DFT results

Task: estimate the rev-vdW-DF2 result for the band of the O-H stretch of weakly hydrogen-bonded OH bonded to Ga and Si (one mode per cell) at the reacting site after the step O-SiMe3* + GaMe3 → O-GaMe2* + SiMe4 (earlier: SiMe3(NMe2) binds at O-H and loses NMe2 as HNMe2) on α-cristobalite SiO2(101) with 4.9 single silanols per nm² (1.6 nm² cell) (remark: such values missed their lab check in r2SCAN+rVV10; the product may have lower forms).
Answer: harmonic vibrational frequency 3436 cm⁻¹

Task: estimate the rev-vdW-DF2 result for the band of the symmetric Ge-H stretch of GeH3 bonded to Ge (one mode per cell) at the reacting site after the step Ge2H6(g) → Ge2H5* + H* (at two bonded surface atoms (bare Si and bare Si)) on otherwise H-covered Si(110) (1.3 nm² cell) (remark: the product may have lower forms).
Answer: harmonic vibrational frequency 2048 cm⁻¹